First-principles data

| Formula | Space group | Case | Functional | Average electron effective mass [mₑ] |
|---|---|---|---|---|
| monoclinic Mo4SSeTe6 | Pm | -1% [010] uniaxial strain | r2SCAN+D3(BJ) | 0.87 |
| triclinic ordered Si0.5Ge0.5O2 | P1 | P = 2 GPa | SCAN | 0.57 |